Calculated properties

DFT-r2SCAN predicts that the (112) surface of WNi6Al [P4/mmm] (remark: on (112), with the saddle 0.65 eV below the gas) has a barrier to splitting gaseous H2S in r2SCAN of 0.00 eV. DFT-r2SCAN gives the (110) surface of Th3Ni3Sn4 [I-43d] (remark: on (110), with the saddle 0.58 eV below the gas) a barrier to splitting gaseous H2S in r2SCAN of 0.00 eV.